surface reaction CH3CCH_ads → CH2CCH_ads + H_ads on single-crystal Rh(100)
functional: rev-vdW-DF2
r(C···H) of the scissile bond in the transition structure: 1.51 Å
magnitude of the imaginary frequency at the transition state in the rigid-slab approximation: 836 cm-1
net atomic Bader charges summed over the adsorbate in the transition state: -0.30 e
change in forward activation energy on including zero-point energy: -0.14 eV

bond-breaking step CH3CH2OH* → CH2CH2OH* + hydrogen adatom on iridium (111) with a preadsorbed PF3 density of 2.9 nm⁻², A = 1.03 nm²
functional: rev-vdW-DF2
r(C···H) of the scissile bond in the transition structure: 1.47 Å
magnitude of the imaginary frequency at the transition state in the rigid-slab approximation: 797 cm-1
net atomic Bader charges summed over the adsorbate in the transition state: 0.15 e
change in forward activation energy on including zero-point energy: -0.14 eV